the study of doping limits (r2SCAN, against HSE06's band edges) run on chalcopyrite cadmium silicon phosphide finished: p-type doping limit relative to the valence band maximum = -0.07 eV, upper limit of the Fermi level under n-type doping, measured down from the CBM = -0.09 eV, lower of the n-type and p-type doping limits = -0.09 eV
the study of doping limits (r2SCAN, against HSE06's band edges) run on zirconium germanate (ZrGeO4) in I41/a finished: p-type doping limit relative to the valence band maximum = 1.20 eV
the study of doping limits (r2SCAN, against HSE06's band edges) run on ScGa(BO3)2 in R-3 finished: p-type doping limit relative to the valence band maximum = 1.05 eV
the study of doping limits (r2SCAN+rVV10, against HSE06's band edges) run on ordered Mg0.2Zn0.8S in I-4 finished: p-type doping limit relative to the valence band maximum = -0.18 eV, upper limit of the Fermi level under n-type doping, measured down from the CBM = 0.29 eV
the study of doping limits (r2SCAN, against HSE06's band edges) run on Cu2ZnIn2S5 in C2221 finished: p-type doping limit relative to the valence band maximum = 0.22 eV, upper limit of the Fermi level under n-type doping, measured down from the CBM = 0.123 eV
the study of doping limits (r2SCAN, against HSE06's band edges) run on indium(III) hydroxide (In(OH)3) in R-3 finished: p-type doping limit relative to the valence band maximum = 1.81 eV
the study of doping limits (r2SCAN+rVV10, against HSE06's band edges) run on In2Se5 in C2 finished: p-type doping limit relative to the valence band maximum = 0.02 eV
the study of doping limits (r2SCAN+rVV10, against HSE06's band edges) run on GeCl in R-3m finished: p-type doping limit relative to the valence band maximum = -0.16 eV
the study of doping limits (r2SCAN, against HSE06's band edges) run on Ca2ScSbO6 in P21/c finished: p-type doping limit relative to the valence band maximum = 1.57 eV, upper limit of the Fermi level under n-type doping, measured down from the CBM = 1.61 eV
the study of doping limits (r2SCAN+rVV10, against HSE06's band edges) run on Ge4S9 in Pca21 finished: p-type doping limit relative to the valence band maximum = 0.16 eV
the study of doping limits (r2SCAN, against HSE06's band edges) run on AgAsTeO6 in P-31c finished: p-type doping limit relative to the valence band maximum = 0.57 eV
the study of doping limits (r2SCAN, against HSE06's band edges) run on Cu2ZnSiTe4 in I-4 finished: p-type doping limit relative to the valence band maximum = -0.08 eV, upper limit of the Fermi level under n-type doping, measured down from the CBM = 0.822 eV
the study of doping limits (r2SCAN, against HSE06's band edges) run on GaSiO3 in I41/a finished: p-type doping limit relative to the valence band maximum = 2.58 eV, upper limit of the Fermi level under n-type doping, measured down from the CBM = 1.72 eV
the study of doping limits (r2SCAN, against HSE06's band edges) run on CuIn3P2Te2 in Fmm2 finished: p-type doping limit relative to the valence band maximum = 0.54 eV, upper limit of the Fermi level under n-type doping, measured down from the CBM = -0.04 eV, lower of the n-type and p-type doping limits = -0.04 eV
the study of doping limits (r2SCAN+rVV10, against HSE06's band edges) run on K2CdTe2 in Ibam finished: p-type doping limit relative to the valence band maximum = 0.18 eV
the study of doping limits (r2SCAN, against HSE06's band edges) run on Ag2GeSe2S in Cmc21 finished: p-type doping limit relative to the valence band maximum = -0.17 eV
the study of doping limits (r2SCAN+rVV10, against HSE06's band edges) run on chalcopyrite CuGaS2 in I-42d finished: p-type doping limit relative to the valence band maximum = -0.35 eV, upper limit of the Fermi level under n-type doping, measured down from the CBM = 0.776 eV
the study of doping limits (r2SCAN, against HSE06's band edges) run on Zn2Si2As3P in C2 finished: p-type doping limit relative to the valence band maximum = -0.28 eV, upper limit of the Fermi level under n-type doping, measured down from the CBM = 0.33 eV, higher of the two doping limits, each measured into the gap from its band edge = 0.33 eV
the study of doping limits (r2SCAN, against HSE06's band edges) run on Ra4SrHf5O15 in R-3m finished: p-type doping limit relative to the valence band maximum = 0.90 eV
the study of doping limits (r2SCAN, against HSE06's band edges) run on defect chalcopyrite ZnGa2Te4 in I-4 finished: p-type doping limit relative to the valence band maximum = 0.38 eV, upper limit of the Fermi level under n-type doping, measured down from the CBM = 0.60 eV
the study of doping limits (r2SCAN, against HSE06's band edges) run on ordered Mg0.5Zn0.5O in Pna21 finished: p-type doping limit relative to the valence band maximum = 0.20 eV, upper limit of the Fermi level under n-type doping, measured down from the CBM = -1.10 eV, lower of the n-type and p-type doping limits = -1.10 eV
the study of doping limits (r2SCAN+rVV10, against HSE06's band edges) run on ordered Mg0.5Zn0.5S in Pna21 finished: p-type doping limit relative to the valence band maximum = 0.09 eV, upper limit of the Fermi level under n-type doping, measured down from the CBM = 0.362 eV
the study of doping limits (r2SCAN, against HSE06's band edges) run on Sc2Ti2O7 in C2/m finished: p-type doping limit relative to the valence band maximum = 2.16 eV
the study of doping limits (r2SCAN, against HSE06's band edges) run on Mg2SnGeN4 in Pc finished: p-type doping limit relative to the valence band maximum = 1.18 eV, upper limit of the Fermi level under n-type doping, measured down from the CBM = 0.17 eV, higher of the two doping limits, each measured into the gap from its band edge = 1.18 eV